DFT results

A Ga atom (neighbours O at 1.83, 1.84, 1.92 and 1.96 Å; nearest metal Zn at 3.12 Å; 1.78 Å from the defect) at an O vacancy (charge +2; the missing O was bonded to 2 Ga and 1 Zn; nearest metals Ga at 1.8 Å, Ga at 2.0 Å, Zn at 2.3 Å, Zn at 3.0 Å and Zn at 3.7 Å) in underdense amorphous InGaZnO4 of density 5.24 g/cm³ was studied in LAK on r2SCAN geometries (remark: such values missed their lab check; a learned potential made the glass; includes a lasting rearrangement of the glass; the sign means little, as η is near 1), where its quadrupole coupling C_Q of ⁷¹Ga equals 16.5 MHz and its field-gradient asymmetry η equals 0.99. A Ga atom (bonded to 5 O; 3.79 Å from the defect) at an O vacancy holding two H (charge 0; as two H on metals; the missing O was bonded to 1 In, 1 Ga and 2 Zn; nearest metals Ga at 1.9 Å, Zn at 2.1 Å, Zn at 2.1 Å, In at 2.4 Å and Zn at 3.3 Å) in amorphous In-Ga-Zn-O (In:Ga:Zn = 2:1:3) was studied in HSE06 on r2SCAN geometries (remark: such values missed their lab check; a learned potential made the glass), where its quadrupole coupling C_Q of ⁷¹Ga equals 5.8 MHz. Within LAK on r2SCAN geometries, a Ga atom (bonded to 4 O at 1.81 to 1.94 Å) in amorphous In-Ga-Zn oxide (In:Ga:Zn = 1:3:2) (defect-free, quenched sample 3) (remark: such values missed their lab check; a learned potential made the glass) is found to have a quadrupole coupling C_Q of ⁷¹Ga of -17.8 MHz. A Ga atom (bonded to 4 O; 3.18 Å from the defect) at an O vacancy holding one H (charge +1; as H on metal; the missing O was bonded to 1 Ga and 2 Zn; nearest metals Ga at 1.9 Å, Zn at 2.0 Å, Zn at 2.3 Å, In at 3.0 Å and Ga at 3.4 Å) in amorphous In-Ga-Zn-O (In:Ga:Zn = 5:1:3) was studied in LAK on r2SCAN geometries (remark: such values missed their lab check; a learned potential made the glass), where its quadrupole coupling C_Q of ⁷¹Ga equals -12.4 MHz. A Ga atom (bonded to 5 O; 3.38 Å from the defect) at interstitial H (charge -1; as a hydroxyl; nearest metals Ga at 2.4 Å, In at 2.6 Å, In at 2.7 Å, In at 3.2 Å and In at 3.2 Å) in amorphous In-Ga-Zn-O (In:Ga:Zn = 2:2:1) was studied in r²SCAN (remark: such values missed their lab check; a learned potential made the glass; metals trap two of the electrons, and in HSE06 such forms are almost never as stable as charge +1; includes a lasting rearrangement of the glass), where its quadrupole coupling C_Q of ⁷¹Ga equals -11.6 MHz and its field-gradient asymmetry η equals 0.82. A Ga atom (bonded to 4 O; 3.26 Å from the defect) at interstitial H (charge -1; as H on metal; nearest metals Zn at 1.8 Å, In at 1.9 Å, In at 2.8 Å, Zn at 3.1 Å and Ga at 3.3 Å) in amorphous In-Ga-Zn oxide (In:Ga:Zn = 3:1:2) was studied in r²SCAN (remark: such values missed their lab check; a learned potential made the glass; usually not the lowest form at this charge; the sign means little, as η is near 1), where its quadrupole coupling C_Q of ⁷¹Ga equals 13.9 MHz and its field-gradient asymmetry η equals 0.92. A Ga atom (neighbours O at 1.85, 1.86, 1.93 and 2.24 Å; H at 1.69 Å; nearest metal In at 3.08 Å; 1.69 Å from the defect) at an O vacancy holding one H (charge +1; as H on metal; the missing O was bonded to 2 In and 2 Ga; nearest metals Ga at 1.8 Å, Ga at 2.0 Å, In at 2.3 Å, In at 2.4 Å and Ga at 3.4 Å) in amorphous In-Ga-Zn-O (In:Ga:Zn = 4:1:1) was studied in r²SCAN (remark: such values missed their lab check; a learned potential made the glass), where its quadrupole coupling C_Q of ⁷¹Ga equals -21.6 MHz and its field-gradient asymmetry η equals 0.43. Within LAK on r2SCAN geometries, a Ga atom (bonded to 4 O at 1.82 to 1.90 Å) in amorphous In-Ga-Zn-O (In:Ga:Zn = 3:1:1) (melt-quench model no. 3, without defects) (remark: such values missed their lab check; a learned potential made the glass) is found to have a quadrupole coupling C_Q of ⁷¹Ga of 29.9 MHz. A Ga atom (bonded to 4 O; 3.04 Å from the defect) at an O vacancy (charge +2; the missing O was bonded to 2 Ga and 2 Zn; nearest metals Ga at 2.2 Å, Ga at 2.4 Å, Zn at 2.5 Å, Zn at 2.7 Å and Ga at 3.0 Å) in amorphous gallium zinc oxide with an atomic Ga:Zn ratio of 5:1 was studied in r²SCAN (remark: such values missed their lab check; a learned potential made the glass; includes a lasting rearrangement of the glass; the sign means little, as η is near 1), where its quadrupole coupling C_Q of ⁷¹Ga equals 14.6 MHz and its field-gradient asymmetry η equals 0.95. A Ga atom (bonded to 4 O at 1.85 to 1.91 Å) in amorphous Ga2O3 (defect-free, quenched sample 3) was studied in r2SCAN with semicore states (remark: such values missed their lab check; a learned potential made the glass), where its quadrupole coupling C_Q of ⁷¹Ga equals 36.0 MHz. Within LAK on r2SCAN geometries, a Ga atom (neighbours O at 1.84, 1.88 and 1.93 Å; H at 1.59 Å; nearest metal Zn at 3.02 Å; 1.59 Å from the defect) at interstitial H (charge -1; as H on metal; nearest metals Ga at 1.6 Å, In at 2.2 Å, Zn at 2.5 Å, In at 3.4 Å and Ga at 3.5 Å) in amorphous In-Ga-Zn-O (In:Ga:Zn = 1:1:4) (remark: such values missed their lab check; a learned potential made the glass; usually not the lowest form at this charge; includes a lasting rearrangement of the glass) is found to have a quadrupole coupling C_Q of ⁷¹Ga of 28.9 MHz and a field-gradient asymmetry η of 0.66. A Ga atom (bonded to 5 O at 1.85 to 2.14 Å) in amorphous In-Ga-Zn oxide (In:Ga:Zn = 1:1:2) (defect-free, quenched sample 5) was studied in r²SCAN (remark: such values missed their lab check; a learned potential made the glass), where its quadrupole coupling C_Q of ⁷¹Ga equals -19.9 MHz and its field-gradient asymmetry η equals 0.61. A Ga atom (bonded to 4 O; to 5 O without the defect; 2.21 Å from the defect) at an O vacancy holding two H (charge 0; as two H on metals; the missing O was bonded to 3 Ga; nearest metals Ga at 1.6 Å, Ga at 2.2 Å, Ga at 3.1 Å, Zn at 3.2 Å and Ga at 3.3 Å) in amorphous gallium zinc oxide with an atomic Ga:Zn ratio of 2:1 was studied in r²SCAN (remark: such values missed their lab check; a learned potential made the glass; the sign means little, as η is near 1), where its quadrupole coupling C_Q of ⁷¹Ga equals 13.7 MHz and its field-gradient asymmetry η equals 0.95. A Ga atom (bonded to 4 O; 2.24 Å from the defect) at an O vacancy holding one H (charge +1; as H on metal; the missing O was bonded to 1 In, 1 Ga and 2 Zn; nearest metals In at 1.9 Å, Zn at 2.0 Å, Zn at 2.1 Å, Ga at 2.2 Å and Ga at 3.6 Å) in amorphous In-Ga-Zn-O (In:Ga:Zn = 2:1:1) was studied in HSE06 on r2SCAN geometries (remark: such values missed their lab check; a learned potential made the glass), where its quadrupole coupling C_Q of ⁷¹Ga equals -15.3 MHz. A Ga atom (bonded to 5 O; 3.89 Å from the defect) at an O vacancy holding one H (charge +1; as H on metal; the missing O was bonded to 2 In and 1 Ga; nearest metals In at 2.0 Å, In at 2.1 Å, Ga at 2.8 Å, In at 3.1 Å and Ga at 3.2 Å) in amorphous indium gallium oxide with an atomic In:Ga ratio of 2:1 was studied in LAK on r2SCAN geometries (remark: such values missed their lab check; a learned potential made the glass; includes a lasting rearrangement of the glass), where its quadrupole coupling C_Q of ⁷¹Ga equals 12.4 MHz. Within r²SCAN, a Ga atom (bonded to 5 O at 1.87 to 2.08 Å) in amorphous gallium zinc oxide with an atomic Ga:Zn ratio of 1:5 (melt-quench model no. 1, without defects) (remark: such values missed their lab check; a learned potential made the glass) is found to have a quadrupole coupling C_Q of ⁷¹Ga of 8.7 MHz and a field-gradient asymmetry η of 0.13. Within r²SCAN, a Ga atom (neighbours O at 1.85, 1.87 and 1.88 Å; H at 1.54 Å; nearest metal Ga at 3.00 Å; 1.54 Å from the defect) at an O vacancy holding one H (charge -1; as H on metal; the missing O was bonded to 2 In and 1 Ga; nearest metals In at 1.8 Å, In at 2.1 Å, Ga at 2.1 Å, In at 3.7 Å and Ga at 3.7 Å) in amorphous In-Ga oxide (In:Ga = 1:1) (remark: such values missed their lab check; a learned potential made the glass; metals trap two of the electrons, and in HSE06 such forms are almost never as stable as charge +1) is found to have a quadrupole coupling C_Q of ⁷¹Ga of -23.8 MHz and a field-gradient asymmetry η of 0.64. Within r²SCAN, a Ga atom (bonded to 4 O; 2.58 Å from the defect) at interstitial H (charge +1; as a hydroxyl; nearest metals Ga at 2.4 Å, Ga at 2.6 Å, In at 2.6 Å, Ga at 2.8 Å and Ga at 2.9 Å) in amorphous In-Ga-Zn-O (In:Ga:Zn = 1:4:1) (remark: such values missed their lab check; a learned potential made the glass; includes a lasting rearrangement of the glass) is found to have a quadrupole coupling C_Q of ⁷¹Ga of 15.3 MHz and a field-gradient asymmetry η of 0.51. A Ga atom (bonded to 4 O; 3.48 Å from the defect) at interstitial H (charge +1; as a hydroxyl; nearest metals Zn at 2.3 Å, Zn at 2.4 Å, Zn at 2.5 Å, Zn at 2.8 Å and Zn at 3.2 Å) in amorphous gallium zinc oxide with an atomic Ga:Zn ratio of 1:1 was studied in r²SCAN (remark: such values missed their lab check; a learned potential made the glass), where its quadrupole coupling C_Q of ⁷¹Ga equals -7.4 MHz and its field-gradient asymmetry η equals 0.83. Within HSE06 on r2SCAN geometries, a Ga atom (neighbours O at 1.81, 1.84 and 1.85 Å; H at 1.74 Å; nearest metal In at 3.04 Å; 1.74 Å from the defect) at an O vacancy holding one H (charge +1; as H on metal; the missing O was bonded to 1 In and 2 Ga; nearest metals Ga at 1.9 Å, In at 2.0 Å, Ga at 2.9 Å, In at 3.1 Å and Zn at 3.3 Å) in amorphous In-Ga-Zn-O (In:Ga:Zn = 1:2:1) (remark: such values missed their lab check; a learned potential made the glass; includes a lasting rearrangement of the glass) is found to have a quadrupole coupling C_Q of ⁷¹Ga of 29.9 MHz and a field-gradient asymmetry η of 0.52. A Ga atom (bonded to 4 O; 3.29 Å from the defect) at an O vacancy holding one H (charge +1; as H on metal; the missing O was bonded to 3 In and 1 Zn; nearest metals In at 2.1 Å, In at 2.3 Å, Zn at 2.3 Å, In at 2.4 Å and Zn at 3.2 Å) in amorphous In-Ga-Zn-O (In:Ga:Zn = 4:2:3) was studied in r²SCAN (remark: such values missed their lab check; a learned potential made the glass), where its quadrupole coupling C_Q of ⁷¹Ga equals 16.5 MHz and its field-gradient asymmetry η equals 0.69. A Ga atom (bonded to 4 O; 3.69 Å from the defect) at an O vacancy holding one H (charge +1; as H on metal; the missing O was bonded to 2 Ga and 2 Zn; nearest metals Ga at 1.7 Å, Zn at 2.5 Å, Zn at 2.7 Å, Zn at 3.4 Å and Ga at 3.6 Å) in amorphous Ga-Zn oxide (Ga:Zn = 1:2) was studied in LAK on r2SCAN geometries (remark: such values missed their lab check; a learned potential made the glass; includes a lasting rearrangement of the glass), where its quadrupole coupling C_Q of ⁷¹Ga equals 29.0 MHz. A Ga atom (neighbours O at 1.84, 1.90 and 1.91 Å; H at 1.53 Å; nearest metal Ga at 2.87 Å; 1.53 Å from the defect) at an O vacancy holding one H (charge -1; as H on metal; the missing O was bonded to 1 In, 2 Ga and 1 Zn; nearest metals Zn at 1.5 Å, Ga at 1.8 Å, Ga at 2.1 Å, Zn at 2.6 Å and In at 3.6 Å) in amorphous In-Ga-Zn-O (In:Ga:Zn = 2:3:1) was studied in HSE06 on r2SCAN geometries (remark: such values missed their lab check; a learned potential made the glass; metals trap two of the electrons, and in HSE06 such forms are almost never as stable as charge +1), where its quadrupole coupling C_Q of ⁷¹Ga equals -38.8 MHz and its field-gradient asymmetry η equals 0.79. Within HSE06 on r2SCAN geometries, a Ga atom (bonded to 4 O; 3.94 Å from the defect) at interstitial H (charge -1; as H on metal; nearest metals Ga at 1.6 Å, In at 2.5 Å, Ga at 3.0 Å, Ga at 3.2 Å and Ga at 3.5 Å) in amorphous indium gallium oxide with an atomic In:Ga ratio of 1:5 (remark: such values missed their lab check; a learned potential made the glass; usually not the lowest form at this charge; the sign means little, as η is near 1) is found to have a quadrupole coupling C_Q of ⁷¹Ga of 15.0 MHz.